{"formula": "HfRhZn₂", "sg": "Cmm2", "xc": "DFT-LDA", "density of states N(E) averaged over approximately EF ± 0.4 eV [states/eV per atom]": 0.593}